We ran HSE06 ΔSCF on r²SCAN geometries on an O atom (of a hydroxyl; neighbours In at 2.16 Å (which has 6 O), In at 2.30 Å (5 O), In at 2.37 Å (6 O); H at 0.979 Å; 0.98 Å from the defect) at interstitial H (charge +1; as a hydroxyl; nearest metals In at 2.5 Å, In at 2.5 Å, In at 2.6 Å, In at 3.1 Å and Ga at 3.3 Å) in amorphous indium gallium zinc oxide with an atomic ratio of In:Ga:Zn = 3:2:1 (remark: a learned potential made the glass; without the cell's charged background, about 0.2 eV higher per unit of positive charge) and found that its oxygen 1s core-level binding energy minus its mean value in the film without defects is 1.43 eV.
When an N atom (in a molecule with no bond to the surface; bonded to C and W; one of 2 alike) of intact adsorbed W(NtBu)2(NMe2)2 on hydroxylated α-Al₂O₃(0001) slab carrying 15.3 bridging OH groups per square nanometer of surface (surface concentration Γ = 0.73 nm⁻²) is calculated with HSE06 ΔSCF on r²SCAN+rVV10 geometries (remark: its lab check passed, but had no case like this), the N 1s core-level binding energy (CLBE, from the surface's pre-adsorption vacuum level, aligned to one measured peak) is 401.53 eV.
We ran r2SCAN meta-GGA on an O atom (bonded to 1 Ga and 3 Zn; 2.21 Å from the defect) at interstitial H (charge -1; as a hydroxyl; nearest metals Ga at 2.4 Å, Ga at 2.6 Å, Zn at 2.6 Å, Zn at 2.8 Å and Zn at 3.0 Å) in a-GaZnO (Ga:Zn = 1:2) (remark: not checked against measurements; a learned potential made the glass; metals trap two of the electrons, and in HSE06 such forms are almost never as stable as charge +1; without the cell's charged background, about 0.2 eV higher per unit of positive charge; with the core hole its sign may differ) and found that its O 1s XPS binding energy shift (initial-state approximation) referenced to the mean of all O sites in the defect-free film is -0.71 eV and its initial-state contribution to the O 1s binding energy shift, referenced to the same atom with no defect present is -0.01 eV.
When cyclo[C(CH₃)(SiCl₃)CHCHCHCH]* on Si-terminated HfSi(210) (b < c < a setting) is calculated with rev-vdW-DF2, the shortest C-Si distance (adsorbate C, surface Si) is 1.97 Å, the shortest C-Hf distance (adsorbate C, surface Hf) is 2.48 Å, the shortest H-Hf distance (adsorbate H, surface Hf) is 2.34 Å, the largest C-C bond length inside the adsorbate is 1.56 Å, the intramolecular C–Si bond length of the adsorbed species is 1.91 Å and the max. Si-Cl bond length (adsorbate) is 2.06 Å.
When the complex formed by a Hf-for-Ge substitution and a Hf-for-Ge substitution (HfGe–HfGe) in alpha-quartz germanium(IV) oxide [P3₁21, trigonal] (charge +1, spin 1/2, about C1 symmetry, nucleus: Hf with 4 O at 1.91 to 2.09 Å, part of the defect, 2.09 Å from the atom with the most spin) is calculated with r²SCAN on HSE06 geometries (remark: a lower, rearranged state exists; the isotropic part lacks core polarization), the isotropic component of the ¹⁷⁷Hf hyperfine tensor is -24.6 MHz and the ¹⁷⁷Hf anisotropic hyperfine parameter b (A∥ = a + 2b) is 4.05 MHz.
When an O atom (bonded to 1 In, 1 Ga and 2 Zn; 2.95 Å from the defect) at an O vacancy holding two H (charge 0; as two H on metals; the missing O was bonded to 1 In, 1 Ga and 2 Zn; nearest metals Ga at 1.8 Å, Zn at 2.1 Å, In at 2.4 Å, Zn at 2.6 Å and Ga at 3.3 Å) in amorphous indium gallium zinc oxide with an atomic ratio of In:Ga:Zn = 1:1:4 is calculated with LAK on r²SCAN geometries (remark: such values missed their lab check; a learned potential made the glass), the oxygen-17 quadrupolar coupling C_Q is -2.51 MHz.
We ran r²SCAN ΔSCF on r²SCAN+rVV10 geometries on a surface In atom (bonded to 5 O, and to N of the adsorbate; 1.0 Å below the adsorbate-free surface's top heavy atom; one of 2 alike) beside intact adsorbed HfCp(NMe2)3 on clean bixbyite In₂O₃(111) surface (surface concentration Γ = 0.56 nm⁻²) (remark: its lab check passed, but had no case like this; its calibration, in a metal, may not carry over; at best metastable, as a reacted form is lower) and found that its In 3d5/2 core-level binding energy (CLBE, from the surface's pre-adsorption vacuum level, aligned to one measured peak) is 449.47 eV.
We ran RPBE ΔSCF on r²SCAN+rVV10 geometries on an N atom (bonded to N, and to 3 Co of the surface) of intact adsorbed N2O on clean Co(0001) (surface concentration Γ = 1.19 nm⁻²) (remark: at best metastable, as a reacted form is lower) and found that its N 1s binding energy (referenced to the Fermi level, calibrated to one measured line) is 397.83 eV.
When a Ga atom (bonded to 4 O; 3.80 Å from the defect) at an O vacancy holding two H (charge 0; as two H on metals; the missing O was bonded to 2 Ga and 2 Zn; nearest metals Ga at 2.2 Å, Ga at 2.4 Å, Zn at 2.5 Å, Zn at 2.6 Å and Ga at 3.6 Å) in a-GaZnO (Ga:Zn = 2:1) is calculated with r2SCAN meta-GGA (remark: not checked against measurements; a learned potential made the glass; with the core hole its sign may differ), the Ga 1s XPS binding energy shift (initial-state approximation) referenced to the mean of all Ga sites in the defect-free film is -0.22 eV and the initial-state contribution to the Ga 1s binding energy shift, referenced to the same atom with no defect present is 0.10 eV.
We ran RPBE//rev-vdW-DF2 on CHCHCC* → C₂H₂* + C2* on the Si/Ti-terminated C54-TiSi₂(131) surface, indexed with a < b < c and found that its activation energy (E_a) relative to the adsorbed reactant state is 1.88 eV.
When Rh in place of one Cu atom 5.4 Å below the Cu(100) surface is calculated with r²SCAN+rVV10 on rescaled rev-vdW-DF2 geometries (remark: the same calculation in rev-vdW-DF2 missed its lab check on pure metals), the substitutional energy of Rh at the Cu site (μ_Rh and μ_Cu from the pure solids) is -0.02 eV.
When calcium-doped tetragonal HfO₂ (space group P42/nmc) with Ca on 6.25% of its cation sites and compensating vacancies on 3.12% of its O sites (coherent with the (001) plane of the polar phase at -2% biaxial strain, in its own most stable orientation, one SQS supercell (Hf₃₀Ca₂O₆₂)) is calculated with r2SCAN meta-GGA (remark: not checked against measurements; the tetragonal cell is distorted, and is tetragonal only on average), the longest pseudocubic lattice parameter is 5.155 Å.
We ran HSE06-D3(BJ)//r²SCAN+rVV10 on the reaction Sn* + 2 In(CH3)3(g) → [2 In in Sn's place, with 2 CH3 adsorbed]* + Sn(CH3)4(g) at a top Sn atom (originally bonded to 5 O) on bare rutile SnO2(110) (1.29 nm² cell) (remark: not checked against measurements; a state may be metastable; sensitive to the slab's thickness) and found that its reaction energy of the conversion is -4.39 eV.
We ran PBEsol on rescaled r²SCAN geometries on a free-standing 0.2 nm thick (11-20) film of Cu2Al3 [P-3m1] (1 atomic layer, 300 K, current along [0001]) (remark: not checked against measurements) and found that its Sharvin conductance per unit width with E_F shifted by -0.2 eV is 3.90 G₀/nm, its Sharvin conductance per unit width with E_F shifted by -0.1 eV is 3.87 G₀/nm, its Sharvin conductance per unit width with E_F shifted by +0.1 eV is 3.12 G₀/nm and its Sharvin conductance per unit width with E_F shifted by +0.2 eV is 2.39 G₀/nm.
When an O atom (of a hydroxyl; neighbours Ga at 1.89 Å (which has 4 O), Ga at 2.10 Å (6 O); H at 0.967 Å; 0.97 Å from the defect) at interstitial H (charge -1; as a hydroxyl; nearest metals Ga at 2.4 Å, Ga at 2.5 Å, Ga at 2.8 Å, Ga at 3.0 Å and Ga at 3.2 Å) in amorphous Ga-Zn oxide (Ga:Zn = 5:1) is calculated with r2SCAN meta-GGA (remark: not checked against measurements; a learned potential made the glass; metals trap two of the electrons; includes a lasting rearrangement of the glass; without the cell's charged background, about 0.2 eV higher per unit of positive charge; with the core hole its sign may differ), the O 1s XPS binding energy shift (initial-state approximation) referenced to the mean of all O sites in the defect-free film is 0.13 eV and the initial-state contribution to the O 1s binding energy shift, referenced to the same atom with no defect present is 0.30 eV.
When the reaction H2O2* + Cl* → OOH* + HCl* on Rh(111) precovered with 6.0 Cl per nm² (1.01 nm² cell) is calculated with RPBE//rev-vdW-DF2 (remark: an adsorbed state may be short-lived; only an estimate, as no saddle converged), the activation energy relative to the separately adsorbed reactants is 1.13 eV and the activation barrier for the back reaction starting from separately adsorbed products is 0.17 eV.